DFT results

DFT (PBEsol) run on GaAl₃SbAs₃ (P3m1, trigonal) finished: E_form = -0.29 eV per atom